Simulation summary

the aqueous oxidation of the Si-Si bond of SiH(OH)2-SiH3 (a cluster model of silicon) by peracetic acid, 3 further explicit waters, etchant at 1 mol/L, multistep oxidation | ωB97M-V/SMD//B3LYP-D4 (remark: this method missed its lab check; the change with temperature is unreliable) | Gibbs energy barrier at 80 °C (largest rise from the reactants or any minimum reached first): 83.4 kJ/mol | log10 of the Eyring rate per bond in s⁻¹ (80 °C, 1 mol/L of etchant): 0.5
aqueous cleavage of the Si-O bond of Si(OH)-O at a bridgehead of the cage Si(OSiH2O)3SiH (a cluster model of SiO2) by OH⁻, 3 additional explicit H₂O, etchant at 1 mol L⁻¹, associative reaction path | ωB97M-V/SMD//B3LYP-D4 (remark: this method missed its lab check; the change with temperature is unreliable) | Gibbs energy barrier at 80 °C (largest rise from the reactants or any minimum reached first): 64.4 kJ/mol | log10 of the Eyring rate per bond in s⁻¹ (80 °C, 1 mol/L of etchant): 3.3
aqueous cleavage of the Ge-H bond of GeH(GeH3)2-H (a cluster model of germanium) by OH⁻ with N(CH3)4⁺, extra explicit H2O: 3, etchant: 1 mol/L, preassociated, pathway: direct, no adduct | ωB97M-V/SMD//B3LYP-D4 (remark: this method missed its lab check; the change with temperature is unreliable; rough, as its top isn't a saddle; ωB97M-V's barriers for Ge and SiGe are far above those from measured etch rates) | Gibbs energy barrier at 80 °C (largest rise from the reactants or any minimum reached first): 119.4 kJ/mol | log10 of the Eyring rate per bond in s⁻¹ (80 °C, 1 mol/L of preassociated etchant): -4.8
Si-N cleavage reaction in the SiN_x wet etch by aqueous H2SO4 (model cluster Si(NH2)3-NHSiH3), 3 additional explicit water molecules, 1 M preassociated etchant, associative pathway | ωB97M-V/SMD//B3LYP-D4 (remark: this method missed its lab check; the change with temperature is unreliable; probably overstates the barrier, as another protonated group would leave first; ωB97M-V's Si-N barriers are far below those from measured etch rates) | Gibbs energy barrier at 80 °C (largest rise from the reactants or any minimum reached first): 56.3 kJ/mol | log10 of the Eyring rate per bond in s⁻¹ (80 °C, 1 mol/L of preassociated etchant): 4.5 | Gibbs energy barrier at 160 °C (largest rise from the reactants or any minimum reached first): 58.4 kJ/mol | log10 of the Eyring rate per bond in s⁻¹ (160 °C, 1 mol/L of preassociated etchant): 5.9